Calculated properties

Calculations on the (1 0 0) surface plane of Cu₄Mg₂Ca (I4/mcm, No. 140) (7.7-Å-thick slab) with HISS yield a work function of 3.85 eV.

Calculations on the (1 1 0) surface plane of wolframite-type MoFeO₄ (P2/c, No. 13) (3.6-Å-thick slab) with optB86b-vdW+SOC yield a work function of 5.77 eV.

With DFT (r2SCAN), we obtain for the (1 1 0) surface plane of MoV₂Nb (P4/mmm, No. 123) (8.7-Å-thick slab) a work function of 4.58 eV.

Calculations on the (1 1 0) surface plane of Sn₅GaMg₄ (P4/mmm, No. 123) (4.7-Å-thick slab) with DFT (LDA) yield a work function of 4.46 eV.

Calculations on the (101) surface of ZrTaC2 (P4/nmm) (9.1 Å film) with DFT (PBEsol) yield a work function of 3.98 eV.

With WC, we obtain for the (112̄0) surface plane of Ge₂Te₃ (R3̄m, No. 166) (4.1-Å-thick slab) a work function of 4.99 eV.

With DFT (r2SCAN), we obtain for the (0 0 1) surface plane of Pd₄SrSi₂ (P4₂/mnm, No. 136) (3.8-Å-thick slab) a work function of 3.63 eV.

Calculations on the (1 0 0) surface plane of AuPd₂Y₂ (P4/mbm, No. 127) (11.1-Å-thick slab) with DFT (LDA) yield a work function of 3.59 eV.

With HLE17, we obtain for a film with its surfaces parallel to the (110) planes of AuSn (ca. 15 Å thick, outermost tin exchanged for indium) (remark: doubtful) a work function of 4.79 eV.

Calculations on the (0 1 0) surface plane of Nb₂Ti₂CN₃ (C2/m, No. 12) (6.1-Å-thick slab) with DFT (r2SCAN) yield a work function of 3.41 eV.

Calculations on the (100) surface of YCo2BGe (I4mm) (7.4 Å film) with r2SCAN+rVV10 yield a work function of 3.81 eV.

With DFT (PBEsol), we obtain for the (0 1 0) surface plane of SnAu₂In₂ (P2₁/m, No. 11) (9.4-Å-thick slab) a work function of 4.42 eV.

With hybrid DFT (HSE06), we obtain for the (110) surface of TiTa2Nb2 (C2/m) (13.0 Å film) a work function of 3.95 eV.

Calculations on the (001) surface of VCr2Pt8 (Immm) (11.5 Å film) with hybrid DFT (HSE06) yield a work function of 4.97 eV.

With DFT (r2SCAN), we obtain for a sheet of TaW2S4Se2 (Cm) (2 layers) (remark: doubtful) a work function of 5.50 eV.

With DFT (PBEsol), we obtain for the (1 0 0) surface plane of Cu₉Ag (Cmmm, No. 65) (5.5-Å-thick slab) (remark: doubtful: the k-mesh, or the interpolation on it, may be too coarse) a work function of 4.67 eV.

With DFT (PBEsol), we obtain for the (0001) surface plane of Ni₃Co₄ (P6₃/m, No. 176) (4.0-Å-thick slab) a work function of 5.13 eV.

Calculations on the (101̄0) surface plane of CuK₅Sb₂ (R3̄m, No. 166) (6.8-Å-thick slab) with DFT (PBEsol) yield a work function of 2.62 eV.

Calculations on the (0001) surface of La2Pd6P (R-3m) (11.3 Å film) with optB88-vdW yield a work function of 4.41 eV.

With DFT (LDA), we obtain for the (110) surface of Sc5RhIn4 (P4/mmm) (8.9 Å film) a work function of 3.56 eV.

With DFT (PBEsol), we obtain for a film with its surfaces parallel to the (100) planes of In₂Au₂Ca (thickness: approx. 9 Å, indexing: ordered cell) a work function of 3.96 eV.

Calculations on the (110) surface of LuZn2 (Imma) (7.3 Å film) with DFT (r2SCAN) yield a work function of 3.49 eV.

Calculations on the (10-10) surface of LaRhIn (P-62m) (6.5 Å film) with DFT (r2SCAN) yield a work function of 2.77 eV.

Calculations on the (0 1 0) surface plane of SnAg₄Pd (C2/m, No. 12) (8.5-Å-thick slab) with HSE12s yield a work function of 4.42 eV.